According to PET-MAD-S 1.6 (machine-learned potential), HgBe4SSe4 [R3m] has a second-order elastic constant C44 of 39.43 GPa, a Poisson's ratio (Hill) of 0.247, a vL (polycrystal) of 4.907 km/s, a speed of sound (shear waves, polycrystal) of 2.843 km/s and a θD from elastic constants of 354.1 K.